Computed values

Within r²SCAN+rVV10, La4Cu2Ga2Si2BrF (R3m) is found to have a crystal density of 5.91 g cm⁻³, an energy above the convex hull of competing phases of 29 meV/atom, a cohesive energy of 4.91 eV per atom and a Fermi-level density of states of 0.50 per eV per atom.

AgTe5 (Cmcm, orthorhombic) was studied in r²SCAN+D4, where its crystal density equals 7.01 g cm⁻³, its energy above the convex hull of competing phases equals 28 meV/atom and its Fermi-level density of states equals 0.53 per eV per atom.

AgAsO3 (Fd-3m, cubic) was studied in r2SCAN meta-GGA, where its crystal density equals 6.79 g cm⁻³, its energy above the convex hull of competing phases equals 67 meV/atom and its cohesive energy equals 3.77 eV per atom.

CaHg3Cd3O6(OH)Cl (C2/m) was studied in r²SCAN+rVV10, where its crystal density equals 7.56 g cm⁻³, its energy above the convex hull of competing phases equals 26 meV/atom and its cohesive energy equals 3.25 eV per atom.

LiScC (F-43m, cubic) was studied in r2SCAN meta-GGA, where its crystal density equals 2.84 g cm⁻³, its energy above the convex hull of competing phases equals 27 meV/atom and its cohesive energy equals 4.78 eV per atom.

FeCo2C (P-3m1, trigonal) was studied in r2SCAN meta-GGA, where its crystal density equals 7.79 g cm⁻³, its energy above the convex hull of competing phases equals 300 meV/atom, its cohesive energy equals 5.24 eV per atom and its Fermi-level density of states equals 0.43 per eV per atom.

Within r²SCAN+U, NaNi2Al2SbSi2O12 (P-1) is found to have a crystal density of 3.99 g cm⁻³ and an energy above the convex hull of competing phases of 20 meV/atom.

NaCl-type americium monotelluride was studied in r²SCAN+rVV10, where its crystal density equals 9.32 g cm⁻³, its energy above the convex hull of competing phases equals -172 meV/atom, its cohesive energy equals 4.27 eV per atom and its Fermi-level density of states equals 0.20 per eV per atom.